First-principles data

Formula, Case, Method, Remark, log10 of the ratio of the uptake rate on W(110) to that on Si₃N₄ at 150 °C, log10 of the ratio of the uptake rate on W(110) to that on Si₃N₄ at 250 °C, log10 of the ratio of the uptake rate on W(110) to that on Si₃N₄ at 350 °C
bare W(110) versus amorphous Si₃N₄ with 4.3 NH₂ and 4.3 NH per nm², "initial uptake of Mo(CO)6 after the inhibitor acetic acid (100 Pa; a full layer wherever it stays), precursor at 10 Pa", transition-state theory on rev-vdW-DF2//r²SCAN+rVV10 (no better than guessing on published processes), "this method missed its lab check on sticking probabilities; first steps on ideal surfaces, not a film's selectivity; one patch of a glass that a learned potential made; the slab has a lower form; this approach missed its lab check on selectivity; uptake on W(110) may be too low", -3.8, -3.5, -3.3